Computed values

compound; space group; theory; lowest optical phonon at the zone centre (negative if imaginary) [cm⁻¹]
hexagonal NbC2; #191; DFT (PBEsol); -631.6
rhombohedral ZrSiC2; #160; SevenNet-l3i5 (machine-learned potential); 148.3